Computed values

Compound, Symmetry, Case, Method, Remark, Result
ScTe3, -, "neutral V_Sc in a sheet, 32-atom cell", mBEEF, doubtful, density of states N(E) averaged over approximately E_F ± 0.4 eV 0.405 states/eV per atom
MgRh2(10-10) surface, P63/mmc, 8.8 Å film, GGA-PBEsol, -, surface formation energy 1.78 J/m²
HgFeC4N4S4, I-4, "neutral H_i, 28-atom cell", GGA-PBEsol, -, largest host-atom relaxation distance 0.610 Å
Mg5PdZn2, Fmmm, "Cu_Pd, 1 in 4", GGA-PBEsol, -, substitutional energy 1.42 eV